Simulation summary

With r²SCAN+rVV10, we obtain for SiTe4V2 (#2) an E_f of -0.4 eV atom⁻¹.
Calculations on SeTh (#225) with r2SCAN yield an E_f of -1.7 eV atom⁻¹.
Calculations on Al3F12MgNO (#160) with the Bethe-Salpeter equation for an X-ray absorption spectrum (on r²SCAN's bands) yield a σ_abs at the first N K-edge XAS peak (BSE) of 17.52 Mb.
With r2SCAN, we obtain for the (100) surface of L12 TiNi3 (Pm-3m) (no spin) a γ_surf of 2.6 J m-2.
With r²SCAN+rVV10, we obtain for β-pyrochlore CsO6W2 a theoretical density of 7.25 g/cc, a decomposition energy (negative if stable) of 27 meV atom⁻¹, an atomisation energy per atom of 6.23 eV atom⁻¹ and an electronic density of states at the Fermi level N(E_F) of 0.50 per eV per atom.
With DD-RSH-CAM with spin-orbit coupling, we obtain for cristobalite-like GeSe2 (#122) a calculated band gap of 2.7 eV. As measured, GeSe2 (amorphous) has an optical gap of 2.1 eV (298 K).
With r2SCAN, we obtain for AsCd2Ge2P3 (#5) a theoretical density of 4.83 g/cc, a decomposition energy (negative if stable) of 2 meV atom⁻¹ and an atomisation energy per atom of 3.03 eV atom⁻¹.
With r²SCAN+rVV10, we obtain for Se4Te2 (100) (#2) a γ_surf of 0.2 J m-2.
With r2SCAN, we obtain for Ca2PbSSe3Sr (#123) a shear modulus μ of 32 GPa and a Young modulus of 79 GPa.
With r²SCAN+rVV10, we obtain for the (11-2) surface of Tb4CoFeAlCrO12 (P-1) a γ_surf of 1.8 J m-2.
Calculations on Li4RuSi (P4/nmm) with r2SCAN yield a theoretical density of 2.80 g/cc and an atomisation energy per atom of 3.18 eV atom⁻¹.
With r2SCAN, we obtain for Ba7Cd2Hf4O21Zn4 (#119) a V/N of 16 Å³ per atom.
Calculations on C20ClLi3 (#65) with r2SCAN yield a net spin moment of 0.0 μ_B/atom.
Calculations on Li2N4Zr3 (#194) with r2SCAN yield a net spin moment of 0.0 μ_B/atom.
Calculations on Pr4Si5Zn3 (#187) with r2SCAN yield a bulk modulus of 89 GPa.
Calculations on BaBi5Na3Ni (#129) with r2SCAN yield a lowest of the three principal plasma energies of 0.77 eV, an intermediate-to-maximum principal plasma frequency ratio of 1, a solar absorptance of a flat surface of 34 %, a luminous transmittance in daylight (10 nm film) of 67 %, a plasmonic figure of merit −ε′/ε″ at 633 nm of 2.41 and a reflectivity R(λ = 633 nm) of 66 %.
With r²SCAN+rVV10, we obtain for F4Nb3O5 (#12) a spin polarization P of the electric current (P < 0 for minority spin) of 0.00 %, a v_F (rms) of 4.24 10⁵ m/s, a lowest plasma frequency ω_p along any direction of 2.44 eV, a bulk resistivity times mean free path, ρ_0λ of 24.3 10⁻¹⁶ Ω m², a (ρλ)_min (best transport axis) of 20.2 10⁻¹⁶ Ω m² and a resistivity scaling figure of merit ρ_0 × λ (worst axis) of 31.4 10⁻¹⁶ Ω m².
Calculations on Cl6F2GeNb (#12) with G₀W₀@r²SCAN, before the exciton yield a calculated E_g (G0W0, no excitonic correction) of 4.21 eV.
Calculations on half-Heusler AuSnY with r2SCAN yield a net spin moment of 0.0 μ_B/atom.
With r²SCAN+U+rVV10, we obtain for scacchite (Cl2Mn) (#166) a theoretical density of 3.05 g/cc and a decomposition energy (negative if stable) of -522 meV atom⁻¹. As measured, it has a density of 2.977 g/cm³ (scacchite, given as specific gravity).
Calculations on ClPZn (#194) with r²SCANh yield a calculated band gap of 0.9 eV.
With r2SCAN, we obtain for BeCaO2 (02-21) (#152) a γ_surf of 1.4 J m-2.
With HSE06, we obtain for MoSe4W (#187) (carriers: holes) a minimum vertical separation between the two highest valence bands near the VBM (HSE06) of 0.38 eV.
Calculations on MgNiMnF6 (P21/c) with Boltzmann equation in r²SCAN+U yield a wave-like tunneling fraction of the lattice thermal conductivity at 300 K from the Boltzmann transport equation with r2SCAN+U of 12.77 % and a mean relative phonon linewidth at 300 K (BTE, r2SCAN+U) of 1.86 %.